First-principles data

DFT (r2SCAN) run on MoSi2 in I4/mmm, free-standing 1.13 nm thick (110) film, 5 atomic layers, with 5.6 O atoms/nm² adsorbed in an ordered layer on the top face (remark: not checked against measurements) finished: E_ads per O atom (vs. ½ O2, negative = exothermic, ZPE excluded) = -3.22 eV
RPBE run on a single Ru adatom on Co(0001) with Pd in a quarter of its top layer (remark: not checked against measurements; the added element's arrangement is assumed) finished: lowest hopping diffusion barrier = 0.871 eV, exchange diffusion barrier with a surface atom = 1.422 eV
DFT (PBEsol) run on Si substituting for Ir at the Σ3 (111)[1-10] symmetric tilt grain boundary in CsCl-type IrAl, one solute atom per 0.62 nm² (remark: not checked against measurements; the fracture surfaces are metastable) finished: Rice-Wang embrittlement energy per solute atom, signed negative for embrittlers and positive for cohesion enhancers, solute not redistributed after cleavage = -1.78 eV
HSE06-D3(BJ)//r²SCAN+rVV10 run on β-Si3N4(0001) with 6.0 NH2 and 6.0 NH per nm², reaction N-H* + SiMe3(OMe) → N-SiMe3* + MeOH (first ligand exchange), 1.50 nm² cell (remark: not checked against measurements) finished: adsorption energy of the reactant before it reacts (negative values mean binding) = -0.54 eV, reaction energy ΔE, separated reactants → separated products = -0.01 eV, reaction energy from separated reactants to adsorbed products, before desorption = -0.21 eV, desorption energy of the gaseous product = 0.20 eV
HSE06 on r²SCAN+rVV10 geometries run on a bilayer of WSSe (Se-W-S from the bottom) on WSe2 in AbA BaB stacking, sites lettered from the bottom, anions in capitals, strained to a common lattice (remark: not checked against measurements) finished: computed band gap = 1.86 eV
DFT (r2SCAN) run on amorphous In-Ga-Zn oxide (In:Ga:Zn = 1:2:1), Ga atom (with a share of the trapped electrons; neighbours O at 1.84, 1.86 and 1.99 Å; nearest metal Ga at 2.47 Å; 1.64 Å from the defect) at an O vacancy (charge 0; the missing O was bonded to 3 Ga; nearest metals Ga at 1.6 Å, Ga at 1.6 Å, Ga at 2.4 Å, Ga at 3.2 Å and Zn at 3.4 Å) (remark: such values missed their lab check; a learned potential made the glass) finished: ⁷¹Ga quadrupole coupling constant (C_Q) = 23.3 MHz, η (EFG) = 0.48
r²SCAN+rVV10 on rev-vdW-DF2 geometries run on clean Cu(111), ordered monolayer of the sulfonic acid C12H26O3S (R-SO3H → RSO3* + ½ H2, R = dodecyl), 3.64 molecules per nm², 1 per cell (remark: this kind of calculation missed its lab check; such changes were mostly too negative) finished: work function shift ΔΦ on coating = -0.39 eV
DFT (r2SCAN) run on amorphous HfO2 layer between (001)-oriented TiN electrodes with an additional 5.2 oxygen atoms per square nanometre, N atom (bonded to 1 N at 1.34 Å and 3 Ti at 1.95 to 2.03 Å; 2.7 Å from the defect's centre; in the electrode's outer plane) at interstitial O (2.3 Å into the electrode from the electrode's outer plane) in a stack (remark: one small model of the interface; the stack has a lower, rebuilt form; includes a wider rearrangement of the stack) finished: ground-state atoms-in-molecules (AIM) charge on N = -0.94 e
hybrid DFT (HSE06) run on Hf on Ga's site with added H near the interface of amorphous HfO2 on amorphous InGa3Zn2O8, 2.8 Å into the amorphous InGa3Zn2O8 from interface 1 (remark: one site in one model; includes a wider rearrangement of the stack; not checked against measurements) finished: dissociation energy for release of a free H atom, E_F = E_VBM of a-InGa3Zn2O8 = 5.88 eV, binding energy of H relative to a free H atom (positive if bound), Fermi level at midgap of amorphous InGa3Zn2O8 = 4.45 eV, binding energy of H relative to a free H atom (positive if bound), Fermi level at the CBM of amorphous InGa3Zn2O8 = 3.02 eV
DFT (LDA) run on bilayer of α-In2Se3-type Ga2S3 (fourfold side down) on α-In2Se3-type Ga2S3 (fourfold side up) sliding from AcBbA BaAcB to AcBbA CbBaC stacking, sites lettered from the bottom, anions in capitals (remark: not checked against measurements; a change to the β form may be easier than sliding) finished: sliding barrier (out of AcBbA CbBaC stacking) = 13.83 meV per unit cell, sliding barrier per area (out of AcBbA CbBaC stacking) = 1.264 meV/Å², sliding barrier (out of AcBbA BaAcB stacking) = 13.75 meV per unit cell
BEEF-vdW on rescaled rev-vdW-DF2 geometries run on H at a subsurface interstitial site of Pt(111), 2.1 H atoms/nm², most stable site 2.15 to 4.3 Å deep (remark: the same calculation in rev-vdW-DF2 missed its lab check on pure metals) finished: absorption energy of H relative to ½ H2(g) (negative = exothermic) = 0.73 eV, E_rel with respect to H_ads = 1.04 eV
r²SCAN+rVV10//rev-vdW-DF2 run on SiI3_ads → SiI2_ads + I_ads on silicon-terminated tetragonal WSi2(112) (remark: the same calculation in rev-vdW-DF2 missed its lab check) finished: barrier height from the adsorbed reactant to the transition state = 0.49 eV